First-principles data

At the r2SCAN level, tetragonal Ba4Hf2C2O7 (space group P4/mmm, no. 123) shows an atomic volume of 17.4 A^3/atom.
According to PBEsol, orthorhombic ReCoB4 (space group Pmma, no. 51) has an atomic volume of 8.3 A^3/atom.
According to r2SCAN, Na3Li12MgTiV15O48 (space group P1) (no spin) has a ρ_calc of 3.00 g/cm^3 and an energy of cohesion of 5.48 eV atom⁻¹.
At the HSEsol level, tetragonal BaSrSi2P4 (space group I-4, no. 82) shows a calculated E_g of 1.54 eV.
At the r2SCAN level, Ce4Ir3 (space group I-43d) shows a ρ_calc of 11.26 g/cm^3, an energy relative to competing phases of 3 meV/atom, an energy of cohesion of 6.09 eV atom⁻¹ and an electronic density of states at the Fermi level N(E_F) of 1.39 per eV per atom.
According to HSE06, triclinic Rb3MnCr4Sb2O14 (space group P-1, no. 2) has a calculated E_g of 3.61 eV.
According to r2SCAN+rVV10, a neutral Ag vacancy in AgIn3Te2Se3 (space group P1) has a change in total cell magnetization due to one vacancy of 0.74 μ_B.
According to r2SCAN, tetragonal TaOsIrZn (space group P42/mmc, no. 131) has an incompressibility of 278 GPa.